Formula, Space group, Method, Remark, Formation energy [eV/atom], observed
Cs2TlNiF6, #225, PBE+U, -, -2.52, -
Cd2Hg2SeSTe2, #25, PBE+D3(BJ), -, -0.29, -
InGa2YN4, #111, SevenNet-0 (machine-learned potential), -, -0.50, -
β-gallium nitride, -, LDA, -, -0.98, "GaN (P63mc): formation enthalpy -37.7 kcal/mol (standard heat of formation extracted from N2 equilibrium pressure curve, equilibrium N2 pressure)"
YSc2AlN4, I4/mmm, PBEsol, -, -1.66, -
CoMg5O6, #156, LDA, doubtful: it includes the strain energy of another functional's geometry, -2.55, -
Ge7Si, P3m1, PET-OMat-S (machine-learned potential), -, 0.01, -
In4Ga4P5As3, #8, MS2, doubtful: it includes the strain energy of another functional's geometry, -0.28, -
HfTiSi4, #38, AM05, doubtful: it includes the strain energy of another functional's geometry, -0.69, -
Cd5Se4Te, #119, PBE, -, -0.59, -
WMoSe3Te, #156, LDA+SOC, doubtful: it includes the strain energy of another functional's geometry, -0.52, -
Sc3InN4, #47, PBEsol, -, -1.47, -
CdGePBi, #160, PBEsol, -, 0.08, -
Ba3TaHf2O9, #123, SevenNet-l3i5 (machine-learned potential), -, -3.21, -
In2GaAlP4, #156, PBEsol, -, -0.31, -
PbSnSb2, R3m, r2SCAN, doubtful: it includes the strain energy of another functional's geometry, 0.06, -